With HSEsol, we obtain for substitutional bismuth on the zinc site in wurtzite zinc oxide (charge-state-specific ground-state geometry) (remark: not checked against measurements) a (2+/+) CTL above the VBM of 0.31 eV, a pressure coefficient of the energy separation from the VBM up to the (+2/+1) level of -14 meV/GPa and a pressure coefficient of the (+2/+1) transition level relative to the conduction band, as depth below the CBM of 29 meV/GPa. With DD-RSH-CAM, we obtain for interstitial cobalt in monoclinic zirconia (space group P2₁/c, #14) (remark: a lower state may be missing; less sure for a partly filled d or f shell; this method missed its lab check) a (3+/2+) CTL above the VBM of 1.44 eV, a (3+/2+) CTL below the CBM of 4.84 eV, a (2+/+) CTL above the VBM of 4.39 eV and a (2+/+) CTL below the CBM of 1.90 eV. Calculations on substitutional germanium on the aluminum site in wurtzite aluminum nitride (space group P6₃mc, #186) (N↑ − N↓ equivalent to 0 μB at q = +1 and 1 μB at q = 0) with r²SCAN (remark: one charge is never the lowest (negative U); this method missed its lab check) yield a (+/0) CTL above the VBM of 4.56 eV and a (+/0) CTL below the CBM of 0.35 eV. Calculations on substitutional sulfur on the oxygen site in bromellite (beryllium oxide) with HSE (remark: the host's gap may be too narrow) yield a (0/2−) CTL above the VBM of 8.93 eV and a (0/2−) CTL below the CBM of 0.64 eV.